Simulation summary

Task: estimate the HSE06 hybrid DFT result for TiBa2GeO6 (space group P4/mmm) (on the lattice of Ba2ZrGeO6).
Answer: mean nearest-neighbor separation 2.168 Å and ⟨d⟩ from the Ti site to its 6 NNs 2.041 Å

Q: What does r2SCAN meta-GGA give for PbMgBa6O2 (space group Fm-3m) (+2% biaxial strain in the (001) plane, other dimensions held)?
A: The mean nearest-neighbor separation is 3.027 Å, the smallest first-neighbour distance of barium is 2.768 Å and the maximum distance from Ba to its first-shell neighbors is 2.823 Å.

Task: estimate the r2SCAN meta-GGA result for Ga5CoU (space group P4/mmm) (+1.5% biaxial strain in the (001) plane, other dimensions held).
Answer: mean nearest-neighbor separation 2.618 Å, smallest first-neighbour distance of cobalt 2.486 Å and maximum distance from Co to its first-shell neighbors 2.486 Å

Task: estimate the rev-vdW-DF2 result for MoMnSe4 (space group C2/m) (on the lattice of CrMnSe4).
Answer: mean nearest-neighbor separation 2.493 Å and ⟨d⟩ from the Mo site to its 6 NNs 2.548 Å

Task: estimate the r2SCAN meta-GGA result for PdNi2CoIn2 (space group Cmmm) (on the lattice of PdNi2AgIn2).
Answer: mean nearest-neighbor separation 2.627 Å and ⟨d⟩ from the Co site to its 6 NNs 2.678 Å

Q: What does HSE06 hybrid DFT give for ordered Cs0.5K0.5TiO6I (space group C2) (+2.4% biaxial strain in the (001) plane, other dimensions held)?
A: The mean nearest-neighbor separation is 2.013 Å, the smallest first-neighbour distance of potassium is 2.987 Å and the maximum distance from K to its first-shell neighbors is 3.082 Å.

Task: estimate the r2SCAN meta-GGA result for NbMoAs4 (space group P2/m) (+2.25% shear strain between [010] and [001]).
Answer: mean nearest-neighbor separation 2.570 Å, smallest first-neighbour distance of niobium 2.623 Å and maximum distance from Nb to its first-shell neighbors 3.376 Å

Q: What does DFT (PBEsol) give for MnReIr8 (space group P4/m) (spins 120° spiral)?
A: The mean nearest-neighbor separation is 2.674 Å.

Q: What does HSE06+D3 give for CAtN (space group R3m) (on the lattice of CIN)?
A: The mean nearest-neighbor separation is 1.488 Å and the average At-site bond length (first coordination sphere) is 2.149 Å.

Task: estimate the HSE06+D3 result for LaH2Br (space group R-3m) (+0.75% shear strain between [11-20] and [0001]).
Answer: mean nearest-neighbor separation 2.524 Å, smallest first-neighbour distance of hydrogen 2.334 Å and maximum distance from H to its first-shell neighbors 2.692 Å

Task: estimate the r2SCAN meta-GGA result for ScPt6Cd (space group P4/mmm) (on the lattice of ScPt6Zn).
Answer: mean nearest-neighbor separation 2.766 Å and ⟨d⟩ from the Cd site to its 12 NNs 2.798 Å

Task: estimate the DFT (PBEsol) result for Pt5CrP (space group P4/mmm) (spins 120° spiral).
Answer: mean nearest-neighbor separation 2.516 Å

Task: estimate the HSE06 hybrid DFT result for PtLa4O8 (space group Cmmm) (on the lattice of La4NiO8).
Answer: mean nearest-neighbor separation 2.126 Å and ⟨d⟩ from the Pt site to its 6 NNs 1.977 Å

Q: What does r2SCAN meta-GGA give for Zr4YO10 (space group I4/m) (+1.5% shear strain between [110] and [001])?
A: The mean nearest-neighbor separation is 2.202 Å, the smallest first-neighbour distance of zirconium is 2.185 Å and the maximum distance from Zr to its first-shell neighbors is 2.247 Å.

Task: estimate the r2SCAN meta-GGA result for AlB2-type tantalum diboride (+3.6% shear strain between [0001] and [11-20]).
Answer: mean nearest-neighbor separation 1.990 Å, smallest first-neighbour distance of tantalum 2.397 Å and maximum distance from Ta to its first-shell neighbors 2.473 Å

Q: What does r2SCAN meta-GGA give for MnCrW2 (space group Fm-3m) (on the lattice of Nb2CrMn)?
A: The mean nearest-neighbor separation is 2.656 Å and the ⟨d⟩ from the W site to its 8 NNs is 2.656 Å.